{"formula": "Pb4SnSeTe4", "sg": "R-3m", "xc": "PET-OMat-S (machine-learned potential)", "remark": "without LO-TO splitting", "maximum zone-center phonon frequency (no LO-TO splitting) [1/cm]": 140}
{"formula": "Br4Cs2I2Sn(101) slab", "sg": "I4/mmm", "case": "12.8 Å film", "xc": "vdW-DF3-opt1", "electron affinity χ [eV]": 4.92}
{"formula": "Cs2P3", "sg": "Fmmm", "xc": "rSCAN", "calculated VBM–CBM gap [eV]": 1.08}
{"formula": "CuNiSn2", "sg": "Pmma", "case": "neutral Ni monovacancy (V_Ni), 32-atom cell", "xc": "HSE12", "DOS within ~0.4 eV of EF [states/eV per atom]": 0.333}
{"formula": "InO6ScZn3", "sg": "R3m", "case": "neutral Zn monovacancy (V_Zn) (site 3 of 3), 33-atom cell", "xc": "WC", "calculated largest energy gap near the Fermi level [eV]": 1.481, "calculated E_LUMO − E_HOMO [eV]": 0.000}
{"formula": "Ge4HfN8Si", "sg": "R3m", "case": "P incorporated on the N sublattice (P_N) (next to 1 Si), 1 in 32", "xc": "r2SCAN+D3(BJ)-ATM", "calculated largest energy gap near the Fermi level [eV]": 0.776, "calculated E_LUMO − E_HOMO [eV]": 0.776}
{"formula": "Au5Sn", "sg": "R32", "case": "Li substituting for Au (next to 10 Au and 2 Sn), 1 in 20", "xc": "LDA", "DOS within ~0.4 eV of EF [states/eV per atom]": 0.282}
{"formula": "15R-silicon carbide", "case": "O incorporated on the C sublattice (O_C) (site 2 of 5), 1 in 35", "xc": "TM", "remark": "doubtful: it includes the strain energy of another functional's geometry", "substitution energy [eV]": 0.03}
{"formula": "HgSSe2Zn2", "sg": "Imm2", "xc": "r2SCAN", "directional harmonic mean hole mass ⟨1/mh*⟩⁻¹ [m0]": 0.223}
{"formula": "ytterbium(II) bromide", "sg": "Pbca", "case": "Cl incorporated on the Br sublattice (Cl_Br) (4-fold site), 1 in 16", "xc": "HSE06", "remark": "doubtful: two programs disagree under PBEsol", "calculated largest energy gap near the Fermi level [eV]": 3.152, "calculated E_LUMO − E_HOMO [eV]": 3.152}
{"formula": "CdHg3Te4", "sg": "Amm2", "case": "Bi incorporated on the Hg sublattice (Bi_Hg) (site 1 of 2), 1 in 12", "xc": "r2SCAN", "length of lattice vector a [Å]": 4.720, "b lattice parameter [Å]": 9.325, "length of lattice vector c [Å]": 13.21, "average of the 4 shortest interatomic distances from the doping site [Å]": 3.048, "relative variation of the volume per atom [%]": 2.459}
{"formula": "Ge2SSe3", "sg": "Cm", "xc": "SevenNet-l3i5+D3(BJ) (machine-learned potential)", "remark": "doubtful: it relaxed to a cell whose proportions differ from the given one's by over 8%", "Voigt–Reuss–Hill shear modulus [GPa]": 6.28, "Young's modulus E in the Hill approximation [GPa]": 16.49, "ν (Hill average)": 0.313}
{"formula": "tetragonal germanium dioxide", "case": "Zn incorporated on the Ge sublattice (Zn_Ge), 1 in 16", "xc": "r2SCAN+rVV10", "remark": "doubtful: it includes the strain energy of another functional's geometry", "substitution energy [eV]": 4.85}
{"formula": "rhodium triphosphide", "sg": "Im-3", "case": "Ru incorporated on the Rh sublattice (Ru_Rh), 1 in 8", "xc": "r2SCAN+rVV10", "substitution energy [eV]": 0.35}
{"formula": "1T-hafnium ditelluride", "sg": "P-3m1", "case": "Mg incorporated on the Hf sublattice (Mg_Hf), 1 in 9", "xc": "r2SCAN+rVV10", "substitution energy [eV]": 1.68}
{"formula": "AlGaIn2N4", "sg": "Amm2", "case": "neutral In monovacancy (V_In), 32-atom cell", "xc": "LDA", "net spin magnetic moment per cell [μB]": 3, "highest spin magnetic moment among all atomic sites [μB]": 0.777}